Calculated properties

compound; space group; theory; result
RhPd4Zn5; P4/mmm; r²SCAN; "ħω_p,a 6.2 eV; ω_p (E ∥ c) 5.0 eV"
Ti₃CAs; #63; r²SCAN; "plasma energy ħω_p 3.1 eV; Fermi-surface rms of the electron group velocity 0.33 ×10⁶ m/s; Allen–Dynes logarithmically averaged phonon energy 30 meV; α²F(ω)/ω-weighted RMS phonon energy 37 meV; λ⟨ω²⟩ 410 meV²; phonon energy at which the cumulative electron-phonon coupling λ(ω) reaches half its total 31 meV"
Ti₃GeN₂; #194; r²SCAN; "plasma energy ħω_p 3.6 eV; Fermi-surface rms of the electron group velocity 0.37 ×10⁶ m/s; Allen–Dynes logarithmically averaged phonon energy 31 meV; α²F(ω)/ω-weighted RMS phonon energy 40 meV; λ⟨ω²⟩ 860 meV²; phonon energy at which the cumulative electron-phonon coupling λ(ω) reaches half its total 30 meV"
WMo; #227; r²SCAN; "plasma energy ħω_p 7.5 eV; Fermi-surface rms of the electron group velocity 0.89 ×10⁶ m/s; total DOS at the Fermi level (both spins) 0.43 per eV per atom; electron-phonon coupling strength 0.31; transport e-ph coupling strength (λ_tr) 0.31; phonon energy at which the cumulative transport electron-phonon coupling reaches half its total 21 meV"